Calculated properties

formula  system  functional  remark  integrated spin magnetization in the atom's Voronoi volume [electrons]
monoclinic hafnium dioxide  vacancy–S defect pair (V_O–S_O), charge -1, spin 1/2, on the O site with 3 Hf at a mean 2.08 Å and the O site with 3 Hf at a mean 2.08 Å, about C1 symmetry, nucleus: Hf with 7 O at 2.07 to 2.26 Å, 3.09 Å from the atom with the most spin  r2SCAN on HSE06 geometries  this charge is never the stable one  0.171
4H-carborundum  defect pair of a substitutional vanadium impurity at the Si site and a substitutional Al impurity at the Si site, 4H polytype, charge -1, spin 1/2, on the hexagonal site of Si and the quasi-cubic site of Si, about Cs symmetry, nucleus: C with 3 Si at 1.87 Å and 1 V at 1.97 Å, 1.97 Å from the atom with the most spin, mean of 2 alike  r2SCAN on HSE06 geometries  -  -0.008